Q: What does r2SCAN give for a Zn atom (bonded to 4 O at 1.89 to 2.09 Å) in a-InGaZnO4 model prepared by cooling at 3 K/ps (pristine, quenched model 2) (remark: such values missed their lab check; a learned potential made the glass)?
A: The electric quadrupole interaction constant C_Q(⁶⁷Zn) is 21.4 MHz and the asymmetry parameter η of the electric field gradient tensor is 0.73.